1. CuMgO2 (space group No. 11): DFT (r2SCAN) net moment 0.0 μB per atom
2. Ce2Ni3ZnSi4 (space group P-4m2): DFT (r2SCAN) net moment 0.0 μB per atom